formula & space group & case & theory & remark & result \\
\hline
MeCp overlayer on Ir(211) & - & 1.82 nm² cell & rev-vdW-DF2 & - & eΦ at an adsorbate coverage of 0.5 per nm² 4.93 eV; mean atoms-in-molecules (Bader) net charge per adsorbate at 0.5 per square nanometre -0.08 e; eΦ at an adsorbate coverage of 1.1 per nm² 4.48 eV; mean atoms-in-molecules (Bader) net charge per adsorbate at 1.1 per square nanometre -0.13 e; eΦ at an adsorbate coverage of 1.6 per nm² 4.12 eV; mean atoms-in-molecules (Bader) net charge per adsorbate at 1.6 per square nanometre -0.15 e \\
WSi2 & I4/mmm & free-standing 0.48 nm diameter [110] nanowire, 6 atoms per repeat, as W2Si4 & PBEsol on rescaled r2SCAN geometries & this method missed its lab check on elements' work functions; partly reconstructed from the ideal cut; run without spin, though it may be magnetic & work function Φ 4.48 eV \\
AlPt & P2$_1$3, cubic & freestanding 1.03-nm-thick (110)-oriented thin film, 18 atomic layers, both faces Al-terminated and cut 0.65 Å above the next Al/Pt layer & PBEsol on rescaled r2SCAN geometries & this method missed its lab check on elements' work functions & work function Φ 4.66 eV \\
NH adsorbed on Si-terminated tetragonal MoSi$_2$(112) & - & 1.24 nm² cell & rev-vdW-DF2 & the surface itself rearranges & eΦ at an adsorbate coverage of 16.9 per nm² 4.18 eV; mean atoms-in-molecules (Bader) net charge per adsorbate at 16.9 per square nanometre -1.44 e \\
Rh & Fm-3m, cubic & freestanding 1.1-nm-thick (111)-oriented thin film, 5 atomic layers, with 8 H atoms/nm² adsorbed in an ordered layer on the top face & PBEsol on rescaled r2SCAN geometries & this method missed its lab check on elements' work functions & WF (avg. of top and bottom faces) 5.33 eV \\
Mo$_3$Si & Pm-3n, cubic & unsupported Ø 0.55 nm nanowire with [100] axial orientation, made, 8 atoms per repeat, as Mo6Si2 & r²SCAN & this method missed its lab check on elements' work functions; magnetic here, unlike the bulk, perhaps spuriously & work function Φ 4.36 eV \\
C adatom overlayer on Co(0001) & - & 0.85 nm² cell & rev-vdW-DF2 & lies above a mixture of thinner and denser layers in rev-vdW-DF2 & eΦ at an adsorbate coverage of 4.7 per nm² 5.73 eV; mean atoms-in-molecules (Bader) net charge per adsorbate at 4.7 per square nanometre -0.61 e \\
Ru(0001), with a quarter layer of O in hcp hollows (2×2), after adsorbing 23.8 F per nm² & - & 1.01 nm² cell & RPBE//r2SCAN+rVV10 & a rebuilt layer, which a real surface needn't reach; r2SCAN+rVV10 missed its lab check on level shifts & Φ 7.26 eV; work function change relative to the unmodified surface 2.26 eV \\
adlayer of atomic P on Si-terminated MnP-type RhSi(011) (axes b < a < c) & - & 1.58 nm² cell & rev-vdW-DF2 & at best metastable in rev-vdW-DF2 & eΦ at an adsorbate coverage of 16.4 per nm² 4.85 eV; mean atoms-in-molecules (Bader) net charge per adsorbate at 16.4 per square nanometre -0.10 e \\
pseudomorphic Ag overlayer on Nb(100) & - & 2 monolayers & r2SCAN+rVV10 & - & Φ 3.82 eV; min. distance, first deposited layer to substrate niobium atoms 2.89 Å; Bader atomic charge averaged over the first layer -0.44 e; surface-layer spin moment per atom, magnitude, from Hirshfeld analysis 0.00 μ_B; d-band centre of the outermost atomic layer, referenced to the Fermi energy -4.36 eV \\
CO adlayer on the Sc/Si-terminated ScSi(010) surface (c < a < b) & - & 1.16 nm² cell & rev-vdW-DF2 & - & eΦ at an adsorbate coverage of 0.9 per nm² 3.39 eV; mean atoms-in-molecules (Bader) net charge per adsorbate at 0.9 per square nanometre -1.01 e; eΦ at an adsorbate coverage of 3.4 per nm² 4.64 eV; mean atoms-in-molecules (Bader) net charge per adsorbate at 3.4 per square nanometre -0.90 e; eΦ at an adsorbate coverage of 4.3 per nm² 4.73 eV; mean atoms-in-molecules (Bader) net charge per adsorbate at 4.3 per square nanometre -0.76 e \\
C$_2$H$_5$/RhAl(110), Al/Rh-terminated surface & - & 1.01 nm² cell & rev-vdW-DF2 & - & eΦ at an adsorbate coverage of 4.9 per nm² 4.35 eV; mean atoms-in-molecules (Bader) net charge per adsorbate at 4.9 per square nanometre -0.21 e; eΦ at an adsorbate coverage of 5.9 per nm² 4.23 eV; mean atoms-in-molecules (Bader) net charge per adsorbate at 5.9 per square nanometre -0.24 e; eΦ at an adsorbate coverage of 6.9 per nm² 4.33 eV; mean atoms-in-molecules (Bader) net charge per adsorbate at 6.9 per square nanometre -0.40 e \\
pseudomorphic Fe overlayer on Pt(111) & - & 2 monolayers & r2SCAN+rVV10 & the slab's magnetism may be an artefact & Φ 4.31 eV; min. distance, first deposited layer to substrate platinum atoms 2.60 Å; Bader atomic charge averaged over the first layer 0.38 e; surface-layer spin moment per atom, magnitude, from Hirshfeld analysis 3.06 μ_B; d-band centre of the outermost atomic layer, referenced to the Fermi energy -1.31 eV \\
H adatom overlayer on Mo(111) & - & 1.2 nm² cell & rev-vdW-DF2 & - & eΦ at an adsorbate coverage of 8.3 per nm² 4.31 eV; mean atoms-in-molecules (Bader) net charge per adsorbate at 8.3 per square nanometre -0.43 e; eΦ at an adsorbate coverage of 11.6 per nm² 4.35 eV; mean atoms-in-molecules (Bader) net charge per adsorbate at 11.6 per square nanometre -0.42 e; eΦ at an adsorbate coverage of 14.1 per nm² 4.45 eV; mean atoms-in-molecules (Bader) net charge per adsorbate at 14.1 per square nanometre -0.40 e \\
Br adlayer on the Si-terminated Mo$_5$Si$_3$(110) surface & - & 1.01 nm² cell & rev-vdW-DF2 & the surface itself rearranges; at best metastable in rev-vdW-DF2 & eΦ at an adsorbate coverage of 10.9 per nm² 5.45 eV; mean atoms-in-molecules (Bader) net charge per adsorbate at 10.9 per square nanometre -0.49 e \\
CO/RuAl(100) adlayer system with Al termination & - & 1.07 nm² cell & rev-vdW-DF2 & lies above a mixture of thinner and denser layers in rev-vdW-DF2 & eΦ at an adsorbate coverage of 1.9 per nm² 4.05 eV; mean atoms-in-molecules (Bader) net charge per adsorbate at 1.9 per square nanometre -1.49 e \\
Si-terminated HfSi(210) (lattice parameters b < c < a) covered with atomic bromine & - & 1.07 nm² cell & rev-vdW-DF2 & at best metastable in rev-vdW-DF2; may be far too high, as forms that rebuild the surface were set aside & eΦ at an adsorbate coverage of 11.2 per nm² 5.73 eV; mean atoms-in-molecules (Bader) net charge per adsorbate at 11.2 per square nanometre -0.45 e \\
Nb & Im-3m, cubic & unsupported Ø 0.79 nm nanowire with [100] axial orientation, made, 9 atoms per repeat & RPBE on rescaled r2SCAN geometries & this method missed its lab check on elements' work functions & work function Φ 3.72 eV \\
SiH$_3$/IrSi(011), Si-terminated (axes b < a < c) & - & 1.57 nm² cell & rev-vdW-DF2 & - & eΦ at an adsorbate coverage of 7.6 per nm² 4.67 eV; mean atoms-in-molecules (Bader) net charge per adsorbate at 7.6 per square nanometre 0.24 e; eΦ at an adsorbate coverage of 8.9 per nm² 4.78 eV; mean atoms-in-molecules (Bader) net charge per adsorbate at 8.9 per square nanometre 0.27 e; eΦ at an adsorbate coverage of 10.2 per nm² 4.60 eV; mean atoms-in-molecules (Bader) net charge per adsorbate at 10.2 per square nanometre 0.25 e \\
Al & Fm-3m, cubic & unsupported Ø 0.87 nm nanowire with [100] axial orientation, made, 15 atoms per repeat & r²SCAN & this method missed its lab check on elements' work functions & work function Φ 4.29 eV \\
Cu & Fm-3m, cubic & freestanding 0.76-nm-thick (110)-oriented thin film, 6 atomic layers, with 5.5 N atoms/nm² adsorbed in an ordered layer on the top face & r²SCAN & this method missed its lab check on elements' work functions; the adsorbed layer is unstable against desorbing as molecules & WF (avg. of top and bottom faces) 4.55 eV \\
AlNi & Pm-3m, cubic & unsupported Ø 1.15 nm nanowire with [110] axial orientation, made, 36 atoms per repeat, as Al18Ni18 & PBEsol on rescaled r2SCAN geometries & this method missed its lab check on elements' work functions & work function Φ 4.50 eV \\
pseudomorphic Ru overlayer on Cu(111) & - & 2 monolayers & r2SCAN+rVV10 & - & Φ 5.17 eV; min. distance, first deposited layer to substrate copper atoms 2.65 Å; Bader atomic charge averaged over the first layer 0.00 e; surface-layer spin moment per atom, magnitude, from Hirshfeld analysis 0.00 μ_B; d-band centre of the outermost atomic layer, referenced to the Fermi energy -1.93 eV \\
an adlayer of OH on Al-terminated Al3Ta(110) & - & 1.4 nm² cell & rev-vdW-DF2 & the surface itself rearranges; may be far too high, as forms that rebuild the surface were set aside & eΦ at an adsorbate coverage of 12.9 per nm² 3.01 eV; mean atoms-in-molecules (Bader) net charge per adsorbate at 12.9 per square nanometre -0.90 e \\
adlayer of RuCp on Ru/Si-terminated CsCl-type RuSi(110) & - & 1.7 nm² cell & rev-vdW-DF2 & - & eΦ at an adsorbate coverage of 2.4 per nm² 3.98 eV; mean atoms-in-molecules (Bader) net charge per adsorbate at 2.4 per square nanometre -0.23 e; eΦ at an adsorbate coverage of 2.9 per nm² 3.98 eV; mean atoms-in-molecules (Bader) net charge per adsorbate at 2.9 per square nanometre -0.26 e; eΦ at an adsorbate coverage of 3.5 per nm² 3.98 eV; mean atoms-in-molecules (Bader) net charge per adsorbate at 3.5 per square nanometre -0.28 e \\
pseudomorphic Zn overlayer on Ta(100) & - & 2 monolayers & r2SCAN+rVV10 & - & Φ 4.30 eV; min. distance, first deposited layer to substrate tantalum atoms 2.84 Å; Bader atomic charge averaged over the first layer -0.28 e; surface-layer spin moment per atom, magnitude, from Hirshfeld analysis 0.00 μ_B \\
W & Im-3m, cubic & unsupported Ø 1.19 nm nanowire with [111] axial orientation, made, 19 atoms per repeat & RPBE on rescaled r2SCAN geometries & this method missed its lab check on elements' work functions & work function Φ 4.43 eV \\
pseudomorphic Al overlayer on Os(0001) & - & 3 monolayers & r2SCAN+rVV10 & - & Φ 4.00 eV; min. distance, first deposited layer to substrate osmium atoms 2.63 Å; surface-layer spin moment per atom, magnitude, from Hirshfeld analysis 0.00 μ_B \\
SiTi & Pnma, orthorhombic & freestanding 0.33-nm-thick (100)-oriented thin film, 4 atomic layers, both faces Ti-terminated and cut 0.86 Å above the next Si layer & RPBE on rescaled r2SCAN geometries & this method missed its lab check on elements' work functions & work function Φ 3.07 eV \\
pseudomorphic Ag overlayer on Ir(111) & - & 1 monolayer & r2SCAN+rVV10 & - & Φ 4.97 eV; min. distance, first deposited layer to substrate iridium atoms 2.88 Å; Bader atomic charge averaged over the first layer 0.05 e; surface-layer spin moment per atom, magnitude, from Hirshfeld analysis 0.00 μ_B; d-band centre of the outermost atomic layer, referenced to the Fermi energy -4.38 eV \\
AlIr & Pm-3m, cubic & unsupported Ø 0.48 nm nanowire with [100] axial orientation, made, 4 atoms per repeat, as Al2Ir2 & RPBE on rescaled r2SCAN geometries & this method missed its lab check on elements' work functions & work function Φ 4.08 eV \\
Cl/Ni(111) with 6.4 Cl atoms nm⁻² adsorbed on the originally clean surface & - & 0.62 nm² cell & r2SCAN+rVV10 & this method missed its lab check on level shifts & Φ 5.26 eV; work function change relative to the unmodified surface 0.32 eV \\